Within r²SCAN+rVV10, the reaction O-ZnEt* + OH → O-Zn(OH)* + Et (ligand's substitution by a radical; following O-H* + ZnEt2 → O-ZnEt* + C2H6; the grafted Zn is bonded to one O and one OH of the surface) on hydroxylated wurtzite ZnO(0001), with 5.6 bridging OH per nm² (1.08 nm² cell) (remark: the polar slab has an unscreened field) is found to have a Zn-O bond length of the newly formed bond in the product of 1.94 Å.